Computed values

With rev-vdW-DF2//r²SCAN+rVV10, we obtain for the etch reaction Rh(s) + 2 Hhfac(g) → Rh(hfac)2(g) + H2(g) of bulk Rh in Fm-3m (remark: only r2SCAN+rVV10 has a lab check's verdict) an overall reaction energy per atom removed of 1.81 eV.

Calculations on the reaction Hf* + 4 F* + 3 HCl(g) → Hf vacancy + HfFCl3(g) + 3 HF(g) at a top Hf atom (originally bonded to 6 F) on (100)-oriented HfF<sub>4</sub> surface (1.52 nm^2 surface supercell) with rev-vdW-DF2//r²SCAN+rVV10 (remark: r2SCAN+rVV10 missed its lab check on which materials etch) yield an overall reaction energy per atom removed of 3.32 eV.

With r²SCAN+rVV10, we obtain for the reaction Sn* + 4 F* + 4 Sn(acac)2(g) → Sn vacancy + Sn(acac)4(g) + 4 SnF(acac)(g) at a top Sn atom (originally bonded to 6 F) on (001)-oriented SnF<sub>4</sub> surface (1.65 nm^2 surface supercell) (remark: this method missed its lab check on which materials etch) an overall reaction energy per atom removed of 3.88 eV.

With r²SCAN+rVV10, we obtain for the reaction Cu* + 2 HCl(g) + pyridine(g) → CuCl2(py)(g) + H2(g) (py = pyridine) at the added Cu atom (originally bonded to 3 Cu) on Cu(111) + adatom (1.37 nm^2 surface supercell) (remark: not checked against measurements) an overall reaction energy per atom removed of -0.97 eV.

Calculations on the reaction Hf* + 4 F* + HI(g) → HfF3I(g) + HF(g) at the added Hf atom (originally bonded to 6 F) on HfF4(100) with one added HfF4 unit (1.52 nm² cell) with r²SCAN+rVV10 (remark: this method missed its lab check on which materials etch) yield an overall reaction energy per atom removed of 2.43 eV.

Calculations on the etch reaction MgCl2(s) + NH3(g) → MgCl(NH2)(g) + HCl(g) of MgCl<sub>2</sub> bulk phase in R-3m with HSE06-D3(BJ)//r²SCAN+rVV10 (remark: only r2SCAN+rVV10 has a lab check's verdict) yield an overall reaction energy per atom removed of 4.29 eV.

Calculations on the reaction Hf* + 4 F* + 3 HCOOH(g) → Hf vacancy + HfF(HCOO)3(g) + 3 HF(g) at a top Hf atom (originally bonded to 5 F and 1 O) on amorphous HfO2 with 6.7 F per nm² (1.19 nm² cell) with HSE06-D3(BJ)//r²SCAN+rVV10 (remark: r2SCAN+rVV10 missed its lab check on which materials etch; one patch of a glass that a learned potential made; the surface is metastable, as it has a lower form) yield an overall reaction energy per atom removed of 4.46 eV.

With r²SCAN+rVV10, we obtain for the reaction Al* + 3 F* + NH3(g) → Al vacancy + AlF3(NH3)(g) at a top Al atom (originally bonded to 3 F and 3 O) on fluorinated α-Al<sub>2</sub>O<sub>3</sub>(0001) with 10.2 F/nm² (after surface restructuring, in a cell of 1.37 nm²) (remark: not checked against measurements; the starting site has a lower form; the surface has many rebuilt forms, and lower ones may exist) an overall reaction energy per atom removed of 2.85 eV.

With HSE06-D3(BJ)//r²SCAN+rVV10, we obtain for the reaction Zn* + 2 F* + 2 PMe3(g) → Zn vacancy + ZnF2(PMe3)2(g) at a top Zn atom (originally bonded to 4 F and 1 O) on fluorinated wurtzite ZnO(10-10) with 11.9 F/nm² (1.34 nm^2 surface supercell) (remark: not checked against measurements; the surface is metastable, as it has a lower form) an overall reaction energy per atom removed of 0.64 eV.

Calculations on the reaction Al* + 3 F* + PMe3(g) → Al vacancy + AlF3(PMe3)(g) at a top Al atom (originally bonded to 5 F) on α-AlF<sub>3</sub> (11-20) surface (1.39 nm^2 surface supercell) with HSE06-D3(BJ)//r²SCAN+rVV10 (remark: not checked against measurements) yield an overall reaction energy per atom removed of 2.24 eV.

With r²SCAN+rVV10, we obtain for the etch reaction ZrF4(s) + THF(g) → ZrF4(THF)(g) of ZrF<sub>4</sub> bulk phase in C2/c an overall reaction energy per atom removed of 1.55 eV.

Calculations on the reaction Pd* + 2 Cl* + PMe3(g) → Pd vacancy + PdCl2(PMe3)(g) at a top Pd atom (originally bonded to 4 Cl) on α-PdCl<sub>2</sub> (110) surface (1.55 nm^2 surface supercell) with rev-vdW-DF2//r²SCAN+rVV10 (remark: not checked against measurements) yield an overall reaction energy per atom removed of 1.54 eV.

With ωB97M-V//r²SCAN+rVV10, we obtain for the reaction In* + 3 HCl(g) + NMe3(g) → In vacancy holding 3 H + InCl3(NMe3)(g) at a top In atom (originally bonded to 5 O) on pristine bixbyite In<sub>2</sub>O<sub>3</sub>(111) surface (1.78 nm^2 surface supercell) (remark: not checked against measurements; the last uptake includes an O atom's return to its site) an overall reaction energy per atom removed of -2.96 eV.

Calculations on the etch reaction LaF3(s) + PMe3(g) → LaF3(PMe3)(g) of bulk LaF3 in P-3c1 with HSE06-D3(BJ)//r²SCAN+rVV10 (remark: only r2SCAN+rVV10 has a lab check's verdict) yield an overall reaction energy per atom removed of 3.47 eV.

Calculations on the etch reaction YF3(s) + C2H6(g) → YF2(C2H5)(g) + HF(g) of YF<sub>3</sub> bulk phase in Pnma with HSE06-D3(BJ)//r²SCAN+rVV10 (remark: only r2SCAN+rVV10 has a lab check's verdict) yield an overall reaction energy per atom removed of 7.10 eV.

With RPBE//r²SCAN+rVV10, we obtain for the reaction Sc* + 3 F* + 3 Si(CH3)3(OCH3)(g) → Sc vacancy + Sc(OCH3)3(g) + 3 SiF(CH3)3(g) at a top Sc atom (originally bonded to 5 F) on ScF3(100) at its fivefold site (1.62 nm² cell) (remark: r2SCAN+rVV10 missed its lab check on which materials etch; the vacancy's form may be peculiar to r2SCAN+rVV10) an overall reaction energy per atom removed of 4.51 eV.

Calculations on the etch reaction NiCl2(s) + 2 NMe3(g) → NiCl2(NMe3)2(g) of NiCl<sub>2</sub> bulk phase in R-3m with RPBE//r²SCAN+rVV10 (remark: only r2SCAN+rVV10 has a lab check's verdict) yield an overall reaction energy per atom removed of -0.26 eV.

Calculations on the reaction Hf* + 4 F* + 3 Hacac(g) → Hf vacancy + HfF(acac)3(g) + 3 HF(g) at a top Hf atom (originally bonded to already come out onto the surface, 6.3 Å from its site, and has 6 F) on fluorinated monoclinic HfO2(-111), with 18.3 F per nm² (in a rebuilt form of the surface, 1.31 nm² cell) with ωB97M-V//r²SCAN+rVV10 (remark: r2SCAN+rVV10 missed its lab check on which materials etch; the surface has many rebuilt forms, and lower ones may exist; the surface is metastable, as it has a lower form) yield an overall reaction energy per atom removed of 2.39 eV.

With HSE06-D3(BJ)//r²SCAN+rVV10, we obtain for the reaction Ga* + 3 F* + CH4(g) → Ga vacancy + GaF2(CH3)(g) + HF(g) at a top Ga atom (originally bonded to 5 F) on GaF<sub>3</sub>(01-12), fivefold site (2.01 nm^2 surface supercell) (remark: r2SCAN+rVV10 missed its lab check on which materials etch) an overall reaction energy per atom removed of 4.69 eV.

Calculations on the etch reaction MgF2(s) + 2 CO(g) → MgF2(CO)2(g) of MgF<sub>2</sub> bulk phase in P42/mnm with RPBE//r²SCAN+rVV10 (remark: only r2SCAN+rVV10 has a lab check's verdict) yield an overall reaction energy per atom removed of 2.44 eV.

With r²SCAN+rVV10, we obtain for the etch reaction InF3(s) + 3 CH3OH(g) → In(OCH3)3(g) + 3 HF(g) of InF<sub>3</sub> bulk phase in R-3c an overall reaction energy per atom removed of 4.73 eV.

Calculations on the reaction Ga* + 3 F* + CH3OH(g) → Ga vacancy + GaF2(OCH3)(g) + HF(g) at a top Ga atom (originally bonded to 3 F and 2 O) on fluorinated β-Ga<sub>2</sub>O<sub>3</sub> (010) surface with an F coverage of 11.6 nm⁻² (1.37 nm^2 surface supercell) with HSE06-D3(BJ)//r²SCAN+rVV10 (remark: r2SCAN+rVV10 missed its lab check on which materials etch; the surface is metastable, as it has a lower form) yield an overall reaction energy per atom removed of 4.55 eV.

Calculations on the reaction Co* + 2 Cl* + Hhfac(g) → Co vacancy + CoCl(hfac)(g) + HCl(g) at a top Co atom (originally bonded to 5 Cl) on (10-14)-oriented CoCl<sub>2</sub> surface (1.49 nm^2 surface supercell) with RPBE//r²SCAN+rVV10 (remark: r2SCAN+rVV10 missed its lab check on which materials etch) yield an overall reaction energy per atom removed of 0.75 eV.

Calculations on the reaction Li* + F* + CH3OH(g) → Li vacancy + Li(OCH3)(g) + HF(g) at a top Li atom (originally bonded to 5 F) on (100)-oriented LiF surface (1.18 nm^2 surface supercell) with rev-vdW-DF2//r²SCAN+rVV10 (remark: r2SCAN+rVV10 missed its lab check on which materials etch) yield an overall reaction energy per atom removed of 4.49 eV.